{"compound": "BaCuBSe3", "space_group": "C2/m", "system": "(001) surface, 14.1 Å film", "method": "vdW-DF", "conduction band minimum below the vacuum level [eV]": 3.17}
{"compound": "ZrInTe", "space_group": "P4/nmm", "system": "selenium atom occupying a tellurium lattice site (Se_Te), 1 out of 8", "method": "r²SCAN+SOC", "substitutional energy [eV]": -0.48}
{"compound": "CsSnSb(11-20) slab", "space_group": "P6_3mc", "system": "4.5 Å slab", "method": "HSE12s", "ionization energy [eV]": 3.14}
{"compound": "YRu4P2", "space_group": "P42/mnm", "system": "Fe substituting for Ru, 1 in 16", "method": "vdW-DF2", "density of electronic states g(E) within roughly 0.4 eV on either side of the Fermi level [states/eV per atom]": 0.780, "electron spin polarization in an energy window around EF [%]": -0.65, "net magnetic moment of the simulation cell (spin only) [Bohr magnetons]": 2.791, "largest on-site spin moment [Bohr magnetons]": 2.170}